CsRb₂InBr₄ (No. 10) (uniaxial strain ∥ [010]: +1.2%) was studied in r2SCAN, where its mean atomic volume equals 42 A^3/atom.
RbScTeSe (No. 1) was studied in r2SCAN, where its mean atomic volume equals 31 A^3/atom.